Calculated properties

At the r²SCAN level, Ba5Ni in Cm shows a plasma energy ħω_p of 0.67 eV, a root-mean-square Fermi velocity of 1.83 ×10⁵ m/s, a figure of merit ρ0λ of 218 ×10⁻¹⁶ Ω m², a minimum plasma frequency of 0.59 eV, an ωp,max of 0.73 eV and a product of bulk resistivity and mean free path (ρ0λ) along the optimal axis of 193 ×10⁻¹⁶ Ω m².